Calculated properties

When a Ga atom (bonded to 4 O; 3.48 Å from the defect) at an O vacancy (charge +2; the missing O was bonded to 3 In; nearest metals In at 2.1 Å, In at 2.2 Å, In at 2.2 Å, Zn at 3.0 Å and In at 3.2 Å) in amorphous form of InGaZnO4 is calculated with HSE06 on r2SCAN geometries (remark: such values missed their lab check; a learned potential made the glass), the quadrupole coupling C_Q of ⁷¹Ga is -16.6 MHz.
When the reaction 1/2 Br2(g) → Br(surface) on Br-covered Cu(110) at a coverage of 2.8 Br atoms/nm², starting from the clean surface (0.72 nm^2 surface supercell) is calculated with rev-vdW-DF2//r2SCAN+rVV10 (remark: r2SCAN+rVV10 missed its lab check), the mean reaction energy (from zero up to this coverage) is -2.03 eV and the mean reaction energy (from 1.4 per nm² up to this coverage) is -2.05 eV.
We ran HSE on a Mg(Ga)-F(O) pair in monoclinic Ga2O3 (lowest formation energy configuration for each q) (remark: not checked against measurements) and found that its lowest principal value of the elastic dipole (positive if it expands the crystal) (charge 0) is 3.1 eV, its middle principal value of the elastic dipole (positive if it expands the crystal) (charge 0) is 3.7 eV and its highest principal value of the elastic dipole (positive if it expands the crystal) (charge 0) is 5.5 eV.
We ran rev-vdW-DF2//r2SCAN+rVV10 on the reaction Sb (adatom) + Ge (top layer) → Sb (top layer) + Ge (adatom) (an adatom's exchange into the top layer) on clean germanium-terminated silicon (001) surface, 2×1 (periodic surface cell, 2.36 nm²) (remark: not checked against measurements) and found that its activation barrier is 0.69 eV and its reverse barrier is 0.79 eV.
We ran optB88-vdW//r2SCAN+rVV10 on the reaction Hf(MeCp)2Me(OMe) → Hf(MeCp)2(OMe)* + Me* (Hf(MeCp)2Me(OMe) = methoxo(methyl)bis(methylcyclopentadienyl)hafnium) at a full inhibitor layer of butanethiol (bound by BuSH → C4H9S* + ½ H2; 5.7 per nm²), less one molecule per cell, on clean Ru(0001) (simulation cell cross-section 1.57 nm²) (remark: not checked against measurements; from a constrained structure, not a true saddle) and found that its transition-state energy (relative to the separated reactants) is 1.60 eV, its activation barrier (from the adsorbed state) is 2.61 eV and its shift of the transition-state energy by the inhibitor (inhibited less uninhibited surface, each at its best site) is 2.91 eV.
When an O atom (bonded to 1 In, 1 Ga and 2 Zn; to 1 In, 1 Ga and 1 Zn without the defect; 2.67 Å from the defect) at interstitial H (charge +1; as a hydroxyl; nearest metals Zn at 2.2 Å, Zn at 2.4 Å, Zn at 2.5 Å, Ga at 2.5 Å and In at 2.7 Å) in amorphous multicomponent oxide with In, Ga and Zn cations in a mole ratio of 1:1:2 is calculated with r²SCAN (remark: not checked against measurements; a learned potential made the glass; without the cell's charged background, about 0.2 eV higher per unit of positive charge; with the core hole its sign may differ), the initial-state O 1s binding-energy shift (relative to its element's mean in the defect-free film) is 0.30 eV and the initial-state O 1s binding-energy shift (relative to the same atom without the defect) is 0.31 eV.
We ran LAK on r2SCAN geometries on an O atom (bonded to 2 In and 1 Ga at 1.82 to 2.23 Å) in amorphous In-Ga-Zn oxide (In:Ga:Zn = 3:1:1) (defect-free, quenched sample 4) (remark: such values missed their lab check; a learned potential made the glass; the sign means little, as η is near 1) and found that its quadrupole coupling C_Q of ¹⁷O is 2.88 MHz.
When the point defect Ti(i) in ordered In0.75Al0.25As in P-43m, cubic (chemically ordered alloy, elemental reservoirs (Δμi = 0 for all species)) is calculated with rev-vdW-DF2 with HSE06 band edges (remark: a lower state may be missing; not checked against measurements), the formation energy with Fermi level in mid gap is 1.03 eV and the most stable charge with Fermi level in mid gap is 3 e.
We ran PBE0-D3(BJ)/SMD//B3LYP-D4 on the aqueous cleavage of the Ge-Si bond of Ge(OH)2F-SiH3 (a cluster model of SiGe) by HF2⁻ (3 further explicit waters, etchant at 1 mol/L, associative path) (remark: this method missed its lab check) and found that its Gibbs energy of the reactant complex relative to the separated reactants (25 °C) is 18.6 kJ/mol, its Gibbs energy of the first transition state relative to the separated reactants (Ge-F forms and H transfer, 25 °C) is 25.4 kJ/mol, its Gibbs energy of the first intermediate relative to the separated reactants (adduct, 25 °C) is 9.7 kJ/mol, its Gibbs energy of the second transition state relative to the separated reactants (Ge-F forms and H transfer, 25 °C) is 71.0 kJ/mol, its Gibbs energy of the second intermediate relative to the separated reactants (adduct, 25 °C) is 37.5 kJ/mol and its Gibbs energy of the third transition state relative to the separated reactants (Ge-Si breaks, 25 °C) is 157.1 kJ/mol.
We ran r²SCAN on a free-standing 1 nm diameter [100] nanowire of Ir in Fm-3m, cubic (21 atoms/cell) and found that its mean change in bond length on relaxing from the ideal cut is -2.0 % and its largest distance between nuclei across the wire is 8.3 Å.
When the band of the antisymmetric C-H stretch of CH3 bonded to Si (6 modes per cell) at the reacting site after the step Ge-H* + SiMe3(NMe2) → Ge-SiMe3* + HNMe2 on Ge(100)-(2×1)-H phase with all dimers doubly occupied as H–Ge–Ge–H (supercell cross-section 1.3 nm²) is calculated with rev-vdW-DF2 (remark: the product may have lower forms), the mean length of the stretching bonds is 1.102 Å.
When an S atom (in C6H13S; bonded to C, and to 3 W of the surface) of reacted HexSH (split into C6H13S (on W) and H (on W)) on clean W(110) (surface coverage 0.88 nm⁻²) is calculated with r2SCAN+rVV10 (remark: other products may be lower), the bond length S-C is 1.85 Å, the shortest bond length S-W (to the surface) is 2.41 Å, the longest bond length S-W (to the surface) is 2.45 Å and the height above the adsorbate-free surface's top heavy atom is 1.8 Å.
We ran PBE0-D3(BJ) on gaseous CaCp2 and found that its dipole moment is 0.06 D, its HOMO energy is -6.33 eV, its calculated HOMO-LUMO gap is 5.65 eV, its zero-point energy is 436.7 kJ/mol, its standard entropy at 298 K is 405 J/(mol K) and its harmonic wavenumber of the strongest infrared band is 780 cm-1.
When the ligand transfer O* + Hacac → O-H* + acac*, which hands acac to a top Zn atom (originally bonded to 3 O) on clean w-ZnO(10-10) (1.34 nm^2 surface supercell) is calculated with r2SCAN+rVV10, the zero-point correction to the adsorption energy before reaction is 0 eV and the zero-point correction to the reaction energy (from the separated reactants to the product) is 0.00 eV.
We ran r2SCAN on HSE06 geometries on a Ga(Si)-B(Si) pair in Si (charge -1, spin 1/2, about C3v symmetry, nucleus: Si with 4 Si at 2.36 to 2.37 Å, 5.77 Å from the atom with the most spin, mean of 3 alike) (remark: probably depends on the cell's size) and found that its net spin on the atom (in its Voronoi cell) is 0.009 electrons.
When a pair of neutral Cr and Tc atoms in vacuum (lowest-energy state found, classical scattering from the repulsive branch, as a function of c.m. collision energy) is calculated with scalar-relativistic LDA (remark: not checked against measurements), the momentum-transfer cross section (at 100 eV) is 3.46 Å², the momentum-transfer cross section (at 300 eV) is 2.30 Å², the momentum-transfer cross section (at 1000 eV) is 1.34 Å² and the momentum-transfer cross section (at 3000 eV) is 0.698 Å².
We ran LAK on r2SCAN geometries on a Ga atom (neighbours O at 1.83, 1.85, 1.85 and 1.89 Å; nearest metal Ga at 3.13 Å; 4.19 Å from the defect) at an O vacancy (charge +1; the missing O was bonded to 3 Ga; nearest metals Ga at 1.8 Å, Ga at 1.8 Å, Ga at 2.6 Å, Ga at 3.5 Å and Ga at 3.5 Å) in amorphous Ga-Zn mixed oxide with a molar Ga-to-Zn ratio of 2:1 (remark: not checked against measurements; a learned potential made the glass; the isotropic part lacks core polarization; this form is never the stable one in HSE06) and found that its isotropic ⁶⁹Ga hyperfine coupling is 27.0 MHz, its principal ⁶⁹Ga hyperfine value (smallest in size) is 25.3 MHz, its principal ⁶⁹Ga hyperfine value (middle in size) is 25.6 MHz and its principal ⁶⁹Ga hyperfine value (largest in size) is 30.1 MHz.
When a single Cu adatom on fluorinated α-Al2O3(0001), with 15.3 bridging F per nm² (unreacted with the surface) is calculated with rev-vdW-DF2 (remark: the same calculation in r2SCAN+rVV10 missed its lab check), the binding energy against the free atom (positive if bound) is 0.10 eV.
When an O vacancy (charge +1; the missing O was bonded to 5 Zn; nearest metals Zn at 2.2 Å, Zn at 2.2 Å, Zn at 2.3 Å, Zn at 2.4 Å and Zn at 2.7 Å) in amorphous Ga-Zn oxide (Ga:Zn = 1:5) is calculated with LAK on r2SCAN geometries (remark: not checked against measurements; a learned potential made the glass; it may ionize in a larger cell; this form is never the stable one in HSE06), the standard deviation of the whole ESR pattern from In, Ga and H hyperfine splittings is 2.0 mT, the standard deviation of the whole ESR pattern from In, Ga and H hyperfine splittings (without the nucleus that adds most) is 1.0 mT and the participation ratio of the spin (as a share of a cell of about 150 atoms) is 0.080.
When the reaction O-H* + Ru(EtCp)2 → O-Ru(EtCp)* + EtCpH (Ru(EtCp)2 = bis(ethylcyclopentadienyl)ruthenium) at a full inhibitor layer of (dimethylamino)trimethylsilane (bound by SiMe3(NMe2) + H* → SiC3H9* + C2H7N; 3.4 per nm²), less one molecule per cell, on amorphous TiO2 surface bearing 4.1 OH groups per nm² (surface cell area 1.46 nm², p = 10 Pa) is calculated with transition-state theory on rev-vdW-DF2//r2SCAN+rVV10 (remark: not checked against measurements; one patch of a glass that a learned potential made; with estimated vibrations), the Arrhenius activation energy of the reaction from the adsorbed state (250 °C) is 2.04 eV, the log10 of the rate constant of the reaction from the adsorbed state in s⁻¹ (250 °C) is -7.0, the log10 of the reverse rate constant in s⁻¹ (250 °C) is 3.8, the Arrhenius activation energy of desorption of the gaseous product (250 °C) is 1.23 eV, the log10 of the rate constant of desorption of the gaseous product in s⁻¹ (250 °C) is 6.4 and the log10 of the reaction probability per collision (250 °C) is -17.7.
When aqueous-phase scission of the tantalum–oxygen bond in TaO(OH)2-OTaO(OH)2 (a molecular model for Ta2O5) by H2SO4 (1 M pre-complexed etchant, +3 explicit H2O, new metal-ligand bond forms first) is calculated with PBE0-D3(BJ)/SMD//B3LYP-D4 (remark: this method missed its lab check; includes the metal's uptake of water; the metal may hold too few waters; forms with a further bridge, which can be much lower, were left out), the Gibbs energy of the reactant complex relative to the separated reactants (25 °C) is -85.1 kJ/mol, the Gibbs energy of the first transition state relative to the separated reactants (Ta-O forms and H transfer, 25 °C) is -71.4 kJ/mol, the Gibbs energy of the first intermediate relative to the separated reactants (with the bond whole and a new group other than water on the metal, 25 °C) is -113.3 kJ/mol, the Gibbs energy of the second transition state relative to the separated reactants (H transfer, 25 °C) is -78.6 kJ/mol, the Gibbs energy of the second intermediate relative to the separated reactants (with the bond whole and a new group other than water on the metal, 25 °C) is -81.4 kJ/mol and the Gibbs energy of the third intermediate relative to the separated reactants (with the bond whole and a new group other than water on the metal, 25 °C) is -61.5 kJ/mol.
When MoO2Cl2 adsorbed on a full inhibitor layer of butylamine (bound by BuNH2 → C4H10N* + ½ H2; 5.9 per nm²) on clean Mo(110) (simulation cell cross-section 1.54 nm²) is calculated with transition-state theory on optB88-vdW//r2SCAN+rVV10 (remark: not checked against measurements; it binds more strongly between the inhibitors; the adsorbed precursor is ionized, so this holds only at about one per cell; with estimated vibrations), the Arrhenius activation energy of molecular desorption (400 °C) is 0.64 eV, the log10 of the rate constant of molecular desorption in s⁻¹ (250 °C) is 10.3, the log10 of the rate constant of molecular desorption in s⁻¹ (400 °C) is 11.7 and the log10 of the rate constant of molecular desorption in s⁻¹ (550 °C) is 12.5.
We ran HSE06 + Boltzmann transport with a constant mean free path on SrAg2Ge2 in I4/mmm, tetragonal (relaxed using the r2SCAN functional) (remark: the same calculation in r2SCAN missed its lab check; a component's sign depends on the scattering that is assumed) and found that its ordinary weak-field Hall coefficient at 295 K (negative if electron-like) (field along a) is -0.133 ×10⁻¹⁰ m³/C, its ordinary weak-field Hall coefficient at 295 K (negative if electron-like) (field along c) is -0.589 ×10⁻¹⁰ m³/C and its ordinary weak-field Hall coefficient at 295 K (negative if electron-like) (averaged over directions) is -0.285 ×10⁻¹⁰ m³/C.
When the gas-phase reaction InCl3(NHMe2) → InCl3 + HNMe2 is calculated with a collision-limit estimate on ωB97M(2)//PBE0-D3(BJ) (remark: not checked against measurements), the log10 of an upper bound on the high-pressure rate constant in s⁻¹ (200 °C) is 1.9, the log10 of an upper bound on the high-pressure rate constant in s⁻¹ (300 °C) is 4.7 and the log10 of an upper bound on the high-pressure rate constant in s⁻¹ (400 °C) is 6.7.